Simulation summary

ordered In0.5Ga0.5AlSe3 (space group P1), neutral Se vacancy (site 2 of 6), cell size N_atoms = 30 by DFT (PBEsol) -> average outward displacement of the defect's nearest neighbors -0.498 Å, maximum change in position of a host atom 0.601 Å